Calculated properties

[DFT (LDA)] CsRbCdCa2O4 (space group Cm, monoclinic): formation energy = -1.96 eV atom⁻¹
[DFT-r2SCAN] Cr2MoSi (space group Ama2, orthorhombic): formation energy = -0.16 eV atom⁻¹
[DFT (LDA)] CuPt-ordered Ga2AsSb (space group R3m): density of states within about 0.2 eV of the Fermi energy = 0.027 states/eV per atom
[DFT-PBEsol] LaRhGe (space group P4/nmm, tetragonal): single-crystal elastic constant C33 = 83.82 GPa, single-crystal elastic constant C44 = 24.37 GPa, isotropically averaged Drude plasma energy = 2.446 eV, basal-plane Drude plasma energy ħω_p = 2.411 eV, c-axis unscreened plasma energy = 2.515 eV, (ρλ)_avg over directions = 25.78 10⁻¹⁶ Ω m²
[r²SCAN+D4] RbIO3 (space group R3m, rhombohedral), in the CsIO3 lattice: static dielectric constant κ = 9.1
[N12] AgAlSiS4 (space group I-4, tetragonal), (001) biaxial strain, ε = +1% (remark: without LO-TO splitting): maximum zone-center phonon frequency (no LO-TO splitting) = 532 cm⁻¹
[MS0] Pt2Rh (space group P-3m1, trigonal): density of states within about 0.2 eV of the Fermi energy = 1.612 states/eV per atom, mean magnitude of the group velocity on the Fermi surface = 4.045 10⁵ m/s
[DFT-r2SCAN] hexagonal Ni2P: phonon-limited in-plane resistivity ρab at 300 K = 40.88 μΩ-cm, phonon-limited resistivity along the c axis at 300 K = 43.72 μΩ-cm, dimensionless electron–phonon coupling λel-ph = 0.510, electronic mean free path at T = 300 K = 3.676 nm [experiment: resistivity = 32 μΩ cm (293 K)]
[SevenNet-l3i5+D3(BJ) (machine-learned potential)] Cs2SrOsO6 (space group Fm-3m, cubic): formation energy = -1.67 eV atom⁻¹
[SevenNet-0 (machine-learned potential)] La5YIn2N2 (space group I4/mmm): G_VRH = 23.37 GPa, E_Hill = 63.15 GPa, single-crystal elastic constant C11 = 93.58 GPa, single-crystal elastic constant C12 = 60.09 GPa, single-crystal elastic constant C13 = 51.58 GPa, single-crystal elastic constant C33 = 125.8 GPa
[DFT-PBEsol] Ba2AgAs (space group R-3m, rhombohedral): lowest optical phonon frequency at Γ (imaginary shown as negative) = 57.82 cm⁻¹
[DFT-HSE06] HfZrMoRh (space group P4mm, tetragonal), at 9 GPa: density of states within about 0.2 eV of the Fermi energy = 0.598 states/eV per atom, mean magnitude of the group velocity on the Fermi surface = 4.362 10⁵ m/s